| formula | space group | system | theory | remark | E_rel (reference: C2/m ordering, 57% unlike pairs) [meV per atom] |
|---|---|---|---|---|---|
| CuPS₃ | C2/m | ordered C2/m structure with 43% unlike-atom pairs | BEEF-vdW | doubtful: it includes the strain energy of another functional's geometry | 200 |